First-principles data

a-InGaZnO<sub>4</sub> model prepared by cooling at 270 K/ps, O atom (neighbours Zn at 1.92 Å (which has 4 O), Zn at 2.03 Å (4 O), In at 2.09 Å (6 O), In at 2.28 Å (6 O); 1.77 Å from the defect) at an O vacancy (charge +2; the missing O was bonded to 1 In, 1 Ga and 2 Zn; nearest metals Zn at 1.6 Å, In at 2.3 Å, Zn at 2.3 Å, Ga at 2.7 Å and In at 3.4 Å), 1 eV broadening, energy scale calibrated to ZnO's measured peak | r2SCAN with half a core hole (remark: such values missed their lab check; a learned potential made the glass) | photon energy at which the O K-edge absorption cross section first reaches 0.25 Mb 531.69 eV | centre of gravity of the oxygen K-edge X-ray absorption spectrum over 528–548 eV 538.67 eV | oxygen K-edge absorption peak energy (1st of 3 peaks) 534.0 eV | O K-edge XAS peak position (peak 2 of 3) 537.8 eV | O K-edge XANES peak position (peak 3 of 3) 547.2 eV